Computed values

According to rMS-RPBEl, V6Au(10-10) surface (space group R-3, rhombohedral) (16.1-Å-thick slab) (remark: doubtful: it includes the strain energy of another functional's geometry) has a surface energy per unit area of 2.5 J/m^2. At the HSE03+SOC level, Zn3S2Te (space group P6_3mc, hexagonal) shows a computed direct band gap of 0.714 eV and a direction-averaged hole mass mh (harmonic mean) of 0.264 m₀. At the DFT-r2SCAN level, a neutral Pt vacancy in Ba6Pt2Au (space group P-31m) (27-atom cell) shows an average outward movement of the atoms coordinating the defect site of 0.157 angstrom and a largest host-atom relaxation distance of 0.158 angstrom. According to rev-vdW-DF2, an ultrathin sheet of HfZrTaS6 (space group P312, trigonal) (2L) has a density of electronic states g(E) within roughly 0.2 eV on either side of the Fermi level of 0.419 states/eV per atom. According to DFT-HSE06, CaPtSi(001) surface (space group P2_13, cubic) (6.3-Å-thick slab) has a vacuum work function of 3.8 eV. At the SevenNet-0 (machine-learned potential) level, a V_Te[0] center (site 2 of 3) in HgZn5Te6 (space group P-4m2, tetragonal) (24 atoms per supercell, pure elements as reference) shows a formation energy of 2.3 eV. At the N12-SX level, a sheet of Hf3ZrS8 (space group R-3m) (1 layer) shows a computed energy gap of 2.1 eV. According to PET-OMat-S (machine-learned potential), LaPd4Ge2 (space group P42/mnm) has a second-order elastic constant C44 of 56.77 GPa, a Poisson's ratio from the Hill-averaged bulk and shear moduli of 0.345, a longitudinal wave velocity of the polycrystalline aggregate of 4.360 km/s, a polycrystalline transverse sound velocity of 2.121 km/s and a θD^el of 270.2 K. According to HLE17, RbAlPH(11-20) surface (space group P6_3mc, hexagonal) (5.9-Å-thick slab) has a valence band maximum below the vacuum level of 4.3 eV. According to PET-OMat-S (machine-learned potential), a v_Ru[0] center in V3Ru (space group Fm-3m, cubic) (Ru-rich case, periodic cell with 32 atoms) has a formation energy of 4.1 eV. According to DFT-r2SCAN, SrMgCu10 (space group Pmmm, orthorhombic) has an a-axis lattice constant of 4.054 angstrom, a cell length b of 4.990 angstrom and a unit-cell parameter c of 8.647 angstrom. At the HSEsol level, Sc2Mo2Cr7Co (space group Pm, monoclinic) (dopants far apart) (remark: doubtful: it includes the strain energy of another functional's geometry) shows an E(pair) − E(isolated defects) of -0.165 eV. At the vdW-DF-C09 level, Cr4CuTe8 (space group F-43m, cubic) (remark: doubtful: it includes the strain energy of another functional's geometry) shows a formation energy per atom of -0.1 eV atom⁻¹. At the vdW-DF-cx level, Sn4Bi2P(10-11) surface (space group R-3m, rhombohedral) (3.7-Å-thick slab) shows a vacuum work function of 4.0 eV. At the DFT-HSE06 level, Sc2V3O8(100) surface (space group C2/m, monoclinic) (5.0-Å-thick slab) shows a maximum spin magnetic moment on a single atom of 1.492 Bohr magnetons. At the r²SCAN+SOC level, a V_Ru[0] center (site 3 of 3) in Zr4Ru5Ga (space group P4/mmm, tetragonal) (supercell of 40 atoms) shows a density of electronic states g(E) within roughly 0.4 eV on either side of the Fermi level of 0.274 states/eV per atom.